Simulation summary

At the B2GP-PLYP-D3(BJ)//ωB97X-D3(BJ) level, the gas-phase dissociation SnCl3(acac) → SnCl3 + acac (acac: acetylacetonato) (remark: not checked against measurements) shows a bond dissociation energy at 0 K of 3.22 eV.
At the CCSD(T)//ωB97X-D3(BJ) level, the gas-phase dissociation Al(SiMe3)Cl2 → Al(SiMe3)Cl + Cl (remark: not checked against measurements) shows a bond dissociation energy at 0 K of 5.03 eV.
At the PBE0-D3(BJ)//ωB97X-D3(BJ) level, cleavage of the MoBr(CO)–Br bond in gas-phase MoBr$_{2}$(CO) (remark: not checked against measurements) shows a bond dissociation energy at 0 K of 2.99 eV.
At the B2GP-PLYP-D3(BJ)//ωB97X-D3(BJ) level, the unimolecular gas-phase decomposition of Nb(NH$_{2}$)$_{4}$ to Nb(NH$_{2}$)$_{3}$ + NH$_{2}$ (remark: not checked against measurements) shows a bond dissociation energy at 0 K of 4.00 eV.
According to CCSD(T)//ωB97X-D3(BJ), the unimolecular gas-phase decomposition of Fe(NO)$_{2}$ to Fe(NO) + NO (remark: not checked against measurements; a ground state's spin is unsure) has a bond dissociation energy at 0 K of 2.24 eV.
At the CCSD(T)//ωB97X-D3(BJ) level, the gas-phase dissociation InMe(OH)2 → InMe(OH) + OH (remark: not checked against measurements) shows a bond dissociation energy at 0 K of 3.81 eV.
According to ωB97M-V//ωB97X-D3(BJ), the unimolecular gas-phase decomposition of Si(SiH$_{3}$)Cl$_{2}$ to SiCl$_{2}$ + SiH$_{3}$ (remark: not checked against measurements) has a bond dissociation energy at 0 K of 1.41 eV.
According to ωB97M-V//ωB97X-D3(BJ), the gas-phase dissociation SiF(OEt) → Si(OEt) + F (remark: not checked against measurements) has a bond dissociation energy at 0 K of 6.58 eV.
According to ωB97M-V//ωB97X-D3(BJ), cleavage of the SBr–O bond in gas-phase SOBr (remark: not checked against measurements) has a bond dissociation energy at 0 K of 4.64 eV.
According to PBE0-D3(BJ)//ωB97X-D3(BJ), cleavage of the SF$_{4}$–F bond in gas-phase SF$_{5}$ (remark: not checked against measurements) has a bond dissociation energy at 0 K of 1.77 eV.
At the PBE0-D3(BJ)//ωB97X-D3(BJ) level, cleavage of the CHF$_{2}$CFCF$_{3}$–H bond in gas-phase CF$_{3}$CHFCHF$_{2}$ (parent molecule: 1,1,1,2,3,3-hexafluoropropane) (remark: not checked against measurements) shows a bond dissociation energy at 0 K of 4.09 eV.
According to PBE0-D3(BJ)//ωB97X-D3(BJ), the gas-phase dissociation Cu(OiPr) → Cu + OiPr (remark: not checked against measurements) has a bond dissociation energy at 0 K of 2.41 eV.